Calculated properties

rhombohedral RbTbS2(0001)/rhombohedral CaCN2(01-12) interface | r²SCAN+rVV10 with HSE06 band edges (remark: 4f levels left out) | VBO (RbTbS2 − CaCN2) 2.73 eV | CBO (RbTbS2 − CaCN2) 1.01 eV
trigonal SnSe2(0001)/tetragonal BaCu2O2(112) interface | r²SCAN+rVV10 with HSE06 band edges | VBO (SnSe2 − BaCu2O2) -0.0558 eV | CBO (SnSe2 − BaCu2O2) -1.37 eV
tetragonal GeO2(100)/tetragonal SnO2(110) interface | r²SCAN+rVV10 with HSE06 band edges | VBO (GeO2 − SnO2) 0.128 eV | CBO (GeO2 − SnO2) 1.03 eV
ilmenite-type CaSnO3(0001)/hexagonal MoSe2(0001) interface | r²SCAN+rVV10 with HSE06 band edges | VBO (CaSnO3 − MoSe2) -1.44 eV | CBO (CaSnO3 − MoSe2) 1.96 eV
rhombohedral GeSb2Te4(0001)/monoclinic ScAl3N4(010) [wurtzite (11-20)] interface | r²SCAN+rVV10 with HSE06 band edges | VBO (GeSb2Te4 − ScAl3N4) 1.40 eV | CBO (GeSb2Te4 − ScAl3N4) -3.42 eV
hexagonal MoTe2(0001)/rhombohedral MgAl2Se4(0001) interface | r²SCAN+rVV10 with HSE06 band edges | VBO (MoTe2 − MgAl2Se4) 0.444 eV | CBO (MoTe2 − MgAl2Se4) -0.306 eV
scheelite CaWO4(001)/orthorhombic Sb2S3(100) interface | r²SCAN+rVV10 with HSE06 band edges | VBO (CaWO4 − Sb2S3) -2.68 eV | CBO (CaWO4 − Sb2S3) 1.11 eV
hexagonal WSe2(0001)/tetragonal Ba2HfS4(110) interface | r²SCAN+rVV10 with HSE06 band edges | VBO (WSe2 − Ba2HfS4) 1.18 eV | CBO (WSe2 − Ba2HfS4) 0.973 eV
cubic CaO(100)/rhombohedral B(11-20) interface | r²SCAN+rVV10 with HSE06 band edges | VBO (CaO − B) -3.72 eV | CBO (CaO − B) -0.465 eV
InSe(0001) (P-6m2)/hexagonal InGaO3(0001) interface | r²SCAN+rVV10 with HSE06 band edges | VBO (InSe − InGaO3) 2.11 eV | CBO (InSe − InGaO3) -0.0835 eV
TiSi2-type RuAl2(001)/rhombohedral Al2O3(0001) interface | r²SCAN+rVV10 with HSE06 band edges | VBO (RuAl2 − Al2O3) 4.52 eV | CBO (RuAl2 − Al2O3) -3.08 eV
R-3m KLaTe2(10-14) on Fm-3m SrTe(100) | r²SCAN+rVV10 with HSE06 band edges | VBO (KLaTe2 − SrTe) 0.0654 eV | CBO (KLaTe2 − SrTe) -0.173 eV
cubic HfO2(110)/cubic CdSe(110) interface | r²SCAN+rVV10 with HSE06 band edges | VBO (HfO2 − CdSe) -2.02 eV | CBO (HfO2 − CdSe) 2.02 eV
Fm-3m PbS(100) on R-3m CuGaO2(01-12) | r²SCAN+rVV10 with HSE06 band edges | VBO (PbS − CuGaO2) 0.737 eV | CBO (PbS − CuGaO2) -1.26 eV
trigonal Cs2PtC2(10-10)/tetragonal AlInP2(112) [zincblende (110)] interface | r²SCAN+rVV10 with HSE06 band edges | VBO (Cs2PtC2 − AlInP2) 1.89 eV | CBO (Cs2PtC2 − AlInP2) 1.22 eV
cubic KZnF3(110)/cubic ZrO2(110) interface | r²SCAN+rVV10 with HSE06 band edges | VBO (KZnF3 − ZrO2) -0.984 eV | CBO (KZnF3 − ZrO2) 0.399 eV
rhombohedral MnTiO3(01-12)/cubic Ba2MgWO6(111) interface | r²SCAN+rVV10 with HSE06 band edges | VBO (MnTiO3 − Ba2MgWO6) 1.15 eV | CBO (MnTiO3 − Ba2MgWO6) 0.221 eV
rhombohedral Bi2Te3(0001)/orthorhombic Sb2S3(100) interface | r²SCAN+rVV10 with HSE06 band edges | VBO (Bi2Te3 − Sb2S3) 0.280 eV | CBO (Bi2Te3 − Sb2S3) -1.24 eV
hexagonal InN(11-20)/orthorhombic Ba2ZnAs2(110) interface | r²SCAN+rVV10 with HSE06 band edges | VBO (InN − Ba2ZnAs2) -1.12 eV | CBO (InN − Ba2ZnAs2) -1.55 eV
P-3m1 SrZn2As2(0001) on F-43m GaAs(111)A, fit 3 | r²SCAN+rVV10 with HSE06 band edges | VBO (SrZn2As2 − GaAs) 0.217 eV | CBO (SrZn2As2 − GaAs) -0.00114 eV
P212121 BaSiO3(001) on R-3m LaCuO2(11-20) | r²SCAN+rVV10 with HSE06 band edges | VBO (BaSiO3 − LaCuO2) -2.02 eV | CBO (BaSiO3 − LaCuO2) 0.628 eV
cubic BaTe(100)/orthorhombic CsCuO(100) interface | r²SCAN+rVV10 with HSE06 band edges | VBO (BaTe − CsCuO) -0.324 eV | CBO (BaTe − CsCuO) -0.467 eV
monoclinic ZrSe3(101)/orthorhombic BaNb2O6(021) interface | r²SCAN+rVV10 with HSE06 band edges | VBO (ZrSe3 − BaNb2O6) 3.30 eV | CBO (ZrSe3 − BaNb2O6) -0.0972 eV
rhombohedral MgPdF6(01-12)/tetragonal CuInSe2(101) interface | r²SCAN+rVV10 with HSE06 band edges | VBO (MgPdF6 − CuInSe2) -3.16 eV | CBO (MgPdF6 − CuInSe2) 0.338 eV